Within r²SCAN+U, Co2SiO4 [Imma] is found to have a largest atomic moment of 2.62 μB, a magnetisation of 0.00 T and a lead of parallel spins over the best other order of -11 meV per magnetic atom. In the lab, Co2SiO4 (orthorhombic, Pnma) shows an ordered moment of 3.3 μB (for Co, 4.2 K).
Rb2AgBiCl6 [I4/m] was studied in r²SCAN+rVV10, where its volume equals 29.4 Å³ per atom.